We ran ωB97X-D3(BJ) on the Nb((CH3)3CN)(N(CH3)2)3 + NH3 → Nb((CH3)3CNH)(N(CH3)2)3(NH2) addition channel in the gas phase and found that its Hirshfeld charge of Nb in the first reactant is 0.78 e, its H–N interatomic distance for the bond undergoing reaction in the second reactant is 1.01 Å and its MBO of the reacting H–N bond in reactant 2 is 1.00.
When the gas-phase oxidative addition NbCp(CO)3 + SiH4 → NbH(SiH3)Cp(CO)3 is calculated with ωB97X-D3(BJ), the Hirshfeld charge of Nb in the first reactant is 0.40 e, the Si–H interatomic distance for the bond undergoing reaction in the second reactant is 1.48 Å, the MBO of the reacting Si–H bond in reactant 2 is 0.96 and the Hirshfeld partial charge on the Si atom of the second reactant is 0.29 e.